Calculated properties

- Zr2PON in Pnma, orthorhombic: r2SCAN+rVV10 ρ_calc 5.62 g/cm^3, energy above the convex hull of competing phases 4 meV/atom, cohesive energy E_c 6.92 eV per atom
- YSe2F in P21/c, monoclinic: r2SCAN+rVV10 ρ_calc 4.75 g/cm^3, energy above the convex hull of competing phases 290 meV/atom, cohesive energy E_c 4.81 eV per atom
- Zn4As2Se in P-4, tetragonal: r2SCAN+rVV10 ρ_calc 5.59 g/cm^3, energy above the convex hull of competing phases 16 meV/atom, cohesive energy E_c 2.58 eV per atom
- AuHgAs in Imma: r2SCAN+rVV10 ρ_calc 11.65 g/cm^3, cohesive energy E_c 2.51 eV per atom, total DOS at the Fermi energy 0.067 per eV per atom
- Pd2Mn3 in Immm, orthorhombic: r2SCAN ρ_calc 8.52 g/cm^3, energy above the convex hull of competing phases 28 meV/atom, cohesive energy E_c 3.98 eV per atom, total DOS at the Fermi energy 0.42 per eV per atom
- Mn3N in Amm2, orthorhombic: r2SCAN ρ_calc 6.18 g/cm^3, energy above the convex hull of competing phases 57 meV/atom, cohesive energy E_c 3.94 eV per atom, total DOS at the Fermi energy 0.34 per eV per atom
- BaAl(BO3)F2 (BABF) in P63/m, hexagonal: r2SCAN ρ_calc 4.47 g/cm^3, energy above the convex hull of competing phases -21 meV/atom, cohesive energy E_c 6.21 eV per atom
- Au2MnZr in P4/nmm, tetragonal: r2SCAN ρ_calc 12.25 g/cm^3, energy above the convex hull of competing phases 108 meV/atom, cohesive energy E_c 4.37 eV per atom, total DOS at the Fermi energy 0.34 per eV per atom